Calculated properties

Q: What does PBEsol give for Ge3N4 (I-43d) (-0.75% biaxial strain in the (111) plane)?
A: The ΔE vs. the undeformed cell is 1.879 meV per atom and the mean in-plane stress σ∥ (positive = tensile) is -3.355 GPa.

Task: estimate the r2SCAN result for BaLaFeTiO6 (F-43m).
Answer: maximum local spin moment 4.092 Bohr magnetons

Task: estimate the r2SCAN result for a two-dimensional structure of Ga6TeSe3S2 (remark: doubtful).
Answer: conduction band minimum below the vacuum level 3.76 eV

Q: What does PET-MAD-S 1.6 (machine-learned potential) give for Hg3S2Se (I-4m2)?
A: The Voigt–Reuss–Hill shear modulus is 12.49 GPa, the Hill-averaged Young's modulus is 34.64 GPa, the c11 is 73.42 GPa, the c12 is 32.89 GPa, the c13 is 46.86 GPa and the c33 is 59.22 GPa.

Task: estimate the LDA result for ordered AlP0.6As0.4 (I-4m2).
Answer: directional harmonic mean hole mass ⟨1/mh*⟩⁻¹ 0.299 m0, Voigt–Reuss–Hill shear modulus 46.66 GPa, Hill-averaged Young's modulus 117.8 GPa, c11 154.6 GPa and c12 32.84 GPa

Q: What does rSCAN give for Ta (Fm-3m)?
A: The DOS within ~0.2 eV of EF is 1.107 states/eV per atom and the average Fermi velocity is 5.852 10⁵ m/s.

Q: What does PBE give for ordered MgS0.5Te0.5 (P3m1) (-1% biaxial strain in the (0001) plane)?
A: The calculated Eg^dir is 1.560 eV.

Task: estimate the PBE result for PtInAl2 (P-3m1).
Answer: DOS within ~0.2 eV of EF 0.322 states/eV per atom and average Fermi velocity 9.265 10⁵ m/s